First-principles data

Formula & Space group & Theory & net magnetic moment μ [Bohr magnetons per atom] \\
\hline
tetragonal Bi2Ir5RhTi2Hf4Sb4 & P-4m2 & DFT (r2SCAN) & 0.00 \\
K2CuAl3Te6 & C2/c & DFT (r2SCAN) & 0.00 \\
monoclinic CaLa4Pb2GeBi & C2/m & DFT (r2SCAN) & 0.00 \\
TaNbNi6 & Pmm2 & DFT (r2SCAN) & 0.00 \\
orthorhombic CuLaC2 & Amm2 & DFT (PBEsol) & 0.00 \\
Cu3Ga & Pm-3m & DFT (r2SCAN) & 0.00 \\
rhombohedral Mg2SiO4 (magnesium orthosilicate) & R-3 & hybrid DFT (HSE06) & 0.00 \\
tetragonal ZnRu2As2 & P-4c2 & hybrid DFT (HSE06) & 0.00 \\